DFT results

Mo(PF₃)₃ adsorbed on the Mo/N-terminated (001) surface of β-Mo₂N was studied in rev-vdW-DF2, where its shortest Mo-N distance (adsorbate Mo, surface N) equals 2.07 Å, its shortest molybdenum-molybdenum bond from adsorbate to surface equals 2.69 Å, its shortest P-Mo distance (adsorbate P, surface Mo) equals 3.10 Å, its shortest F-Mo distance (adsorbate F, surface Mo) equals 2.36 Å, its d_max(Mo-P) within the adsorbate equals 2.33 Å and its d_max(F-P) within the adsorbate equals 1.72 Å.

Within r2SCAN with HSE06 band edges, manganese in an interstitial position in α-Si₃N₄ (remark: a lower state may be missing) is found to have a no-phonon line energy for hole trapping by the defect in charge state +1 of 3.36 eV, a reorganisation energy λ for hole capture by a centre of charge +1 of 0.66 eV, an average vibrational quantum for hole capture by a center of charge +1 of 78 meV, a lower bound on the Huang–Rhys factor S for hole capture in charge state +1 of 8.5, a classical hole capture barrier (q = +1) of 2.75 eV and a 300 K emission peak width (FWHM) for capture of a VBM hole by the +1 charge state of 0.56 eV.

The reaction Ru(EtCp)2 → C14H17Ru* + H* (by C-H scission; Ru(EtCp)2 = bis(ethylcyclopentadienyl)ruthenium) at a full inhibitor layer of butylphosphonic acid (bound by BuPO3H2 → PC4H10O3* + ½ H2; 5.9 per nm²), less one molecule per cell, on bare Mo(110) (1.54 nm² cell, gas at 10 Pa) was studied in transition-state theory on optB88-vdW//r2SCAN+rVV10 (remark: not checked against measurements; a structure isn't fully relaxed; from a constrained structure, not a true saddle; the final products' energy is unknown; the reference layer relaxed to a lower form; with estimated vibrations), where its log10 of the site-normalised net rate (s⁻¹) at 150 °C, parallel reactions not considered equals -42.4, its log10 of the site-normalised net rate (s⁻¹) at 250 °C, parallel reactions not considered equals -34.6 and its log10 of the site-normalised net rate (s⁻¹) at 350 °C, parallel reactions not considered equals -29.3.

Within r2SCAN on r2SCAN+rVV10 geometries, intact adsorbed HfCl4 on (0001)-oriented AlN with three-quarters of a monolayer of fluorine atoms, referenced to the topmost aluminum layer (at a coverage of 1.00/nm²) (remark: the slab has an unscreened polarization field; a bond of the surface opens) is found to have a change in the vacuum energy level from the adsorbate-free to the adsorbate-covered surface of 0.69 eV.

Within HSE06 at r2SCAN's lattice, an oxygen vacancy defect complexed with carbon replacing oxygen in bixbyite In₂O₃ (space group No. 206) (C1-symmetric defect with net charge 0) (remark: the defect has a further local mode, which wasn't calculated) is found to have a ⟨d(C–In)⟩ over 3 In neighbors of the defect C of 2.123 Å.

Within r2SCAN+rVV10, a neutral P atom on As's site in clean GaAs(110) surface (slab model with a 1.35 nm² lateral cell) (remark: this method missed its lab check) is found to have an energy change on moving the atom from the sixth layer to the top layer of 0.20 eV, a ΔE_seg from layer 6 to layer 2, negative when the atom prefers layer 2 of 0.00 eV, a ΔE_seg from layer 6 to layer 3, negative when the atom prefers layer 3 of 0.03 eV and an energy change on moving the atom from the sixth to the fourth layer of 0.00 eV.

Within HISS, a stack of SiO2 on diamond(111) (heterointerface 2) (remark: one small model of the interface; the same calculation in HSE06 missed its lab check) is found to have a valence band offset (VBM of diamond less that of amorphous SiO2) of 3.70 eV and a conduction band offset (CBM of amorphous SiO2 less that of diamond) of -1.17 eV.

Within r2SCAN meta-GGA, an O atom (bonded to 1 In, 2 Ga and 1 Zn at 1.89 to 2.26 Å) in amorphous In-Ga-Zn oxide (In:Ga:Zn = 1:1:2) (defect-free, quenched sample 2) (remark: such values missed their lab check; a learned potential made the glass) is found to have a C_Q(¹⁷O) of 3.09 MHz and a quadrupole asymmetry parameter η of 0.66.

Cd-substituted wurtzite ZnO (41.7% cation-site substitution) (0 GPa, Zn₂₈Cd₂₀O₄₈ quasirandom supercell, single configuration, one polar domain) was studied in r2SCAN+rVV10 (remark: the gap is narrow, which makes responses unsure), where its e33 (clamped-ion) equals -0.66 C m⁻², its e33 (internal-strain contribution) equals 2.15 C m⁻² and its clamped-ion elastic constant C33 equals 264 GPa.

monoclinic (P21/c) HfO2 (clamped to the polar phase's (001) plane at +3% biaxial strain, in its own lowest orientation) was studied in r2SCAN+rVV10, where its ECN(Hf) equals 6.7, its d_mean(Hf), bond length equals 2.130 Å, its ECN(O) equals 3.4 and its d_mean(O), bond length equals 2.133 Å.

a SrRuO₃/t-PbTiO₃ (P4mm)/SrRuO₃ (001) junction with RuO₂-terminated electrodes at zero bias (short circuit) (ferroelectric thickness 17 cation layers, PbO terminal planes, -2% strain along both in-plane axes, cubic perovskite SrRuO₃ contacts strained to match the film, ideally abrupt interfaces, one domain) was studied in LDA on r2SCAN+rVV10 geometries (remark: the same calculation in HSE06 missed its lab check; sensitive to spin; carriers spilled into the film in r2SCAN+rVV10, so barriers and fields reflect a pinned band edge, not the interface), where its Φn (P pointing away from the interface) equals 1.17 eV, its n-type SBH (polarization into the interface) equals -0.32 eV, its hole SBH at the interface on the tail side of the polarization vector equals 0.47 eV and its hole Schottky barrier height with polarization pointing toward the interface equals 1.96 eV.

Within r2SCAN meta-GGA, In and Y co-doped wurtzite AlN (12.5% and 12.5% of cation sites, respectively) (0 GPa, Al₃₆In₆Y₆N₄₈ quasirandom supercell, single configuration, one polar domain) (remark: not checked against measurements) is found to have an e33 of 1.65 C m⁻², an e31 of -0.67 C m⁻², an e15 of -0.38 C m⁻² and an e31,f of -1.31 C m⁻².